{"formula": "ScAgTe2", "sg": "P-421m", "case": "(001) surface, 18.2 Å film", "xc": "r²SCAN+D3(BJ)", "surface energy [J/m²]": 0.50}